Simulation summary

With DFT-HSE06, we obtain for the (100) facet of In2Al3P2As3 in C2 (film thickness 13.6 Å) a mean distance to the nearest neighbour of 2.449 Å, a distance between the film's outermost nuclei of 13.20 Å and a shortest distance between two atoms of 2.348 Å.

With DFT-r2SCAN, we obtain for the (100) surface of CaPdAgSi2 in I-4m2 (4.2 Å film) a mean distance to the nearest neighbour of 2.487 Å, a distance between the film's outermost nuclei of 3.384 Å and a shortest distance between two atoms of 2.315 Å.

With DFT-r2SCAN, we obtain for the (010) facet of Ba3Ag2Sn2 in C2/m (film thickness 4.9 Å) a mean distance to the nearest neighbour of 2.960 Å, a distance between the film's outermost nuclei of 3.257 Å and a shortest distance between two atoms of 2.712 Å.

Calculations on the (110) facet of W3Mo4 in C2/m (film thickness 12.9 Å) with DFT-r2SCAN yield a mean distance to the nearest neighbour of 2.645 Å, a distance between the film's outermost nuclei of 12.03 Å and a shortest distance between two atoms of 2.541 Å.

Calculations on a (110) thin film of MoRu3Si2 (about 8 Å thick, orientation given in the ordered crystal's axes, with cobalt in place of the outermost ruthenium) with DFT-PBEsol yield a mean distance to the nearest neighbour of 2.374 Å, a height between the outermost atoms of 6.188 Å and a distance from a replaced site to the nearest atom of the rest of the film of 2.193 Å.

Calculations on the (001) facet of Tl2WCl4Br2 in C2/m (film thickness 11.4 Å) with DFT-PBEsol yield a mean distance to the nearest neighbour of 2.574 Å, a distance between the film's outermost nuclei of 8.688 Å and a shortest distance between two atoms of 2.339 Å.

Calculations on the (110) facet of MgZnSe2 in I-42d (film thickness 6.2 Å) with DFT-HSE06 yield a mean distance to the nearest neighbour of 2.436 Å, a distance between the film's outermost nuclei of 4.458 Å and a shortest distance between two atoms of 2.378 Å.

With DFT-r2SCAN, we obtain for the (001) facet of Ni3Cu4 in C2/m (film thickness 15.6 Å) a mean distance to the nearest neighbour of 2.388 Å, a distance between the film's outermost nuclei of 14.99 Å and a shortest distance between two atoms of 2.344 Å.

Calculations on a free-standing 2D crystal of SnPtO4 in C2/m (1 ML) with HSE06+D3 yield a mean distance to the nearest neighbour of 2.027 Å, a height between the outermost atoms of 1.946 Å, a lattice constant a of 3.141 Å and a lattice constant b of 5.425 Å.

With DFT-PBEsol, we obtain for the (010) surface of Pb4SnSTe4 in Cm (9.1 Å film) a mean distance to the nearest neighbour of 2.921 Å, a distance between the film's outermost nuclei of 7.190 Å and a shortest distance between two atoms of 2.589 Å.

Calculations on the (100) facet of Ag8Sn3 in C2/m (film thickness 4.5 Å) with DFT-r2SCAN yield a mean distance to the nearest neighbour of 2.795 Å, a distance between the film's outermost nuclei of 3.136 Å and a shortest distance between two atoms of 2.746 Å.

With DFT-r2SCAN, we obtain for the (11-20) surface of Ti4AuC2Sb in P-6m2 (6.2 Å film) a mean distance to the nearest neighbour of 2.207 Å, a distance between the film's outermost nuclei of 5.723 Å and a shortest distance between two atoms of 1.984 Å.

Calculations on the (11-20) facet of quicklime in P6_3/mmc (film thickness 9.9 Å) with DFT-HSE06 yield a mean distance to the nearest neighbour of 2.244 Å, a distance between the film's outermost nuclei of 7.866 Å and a shortest distance between two atoms of 2.202 Å.

Calculations on the (110) facet of MgPd2Cu in Fm-3m (film thickness 4.3 Å) with DFT-r2SCAN yield a mean distance to the nearest neighbour of 2.574 Å, a distance between the film's outermost nuclei of 2.651 Å and a shortest distance between two atoms of 2.544 Å.

Calculations on the (10-11) facet of Pt2AuSn4 in R-3m (film thickness 11.3 Å) with DFT-r2SCAN yield a mean distance to the nearest neighbour of 2.722 Å, a distance between the film's outermost nuclei of 9.800 Å and a shortest distance between two atoms of 2.665 Å.

With DFT-PBEsol, we obtain for a (100) thin film of LaRhPdP2 (about 8 Å thick, orientation given in the ordered crystal's axes, with yttrium in place of the outermost lanthanum) a mean distance to the nearest neighbour of 2.466 Å, a height between the outermost atoms of 6.678 Å and a distance from a replaced site to the nearest atom of the rest of the film of 2.818 Å.